Crystal	Space group	Method	Surface energy [J m-2]
Rh2Te(101) surface	Pnma	GGA-PBEsol	1.01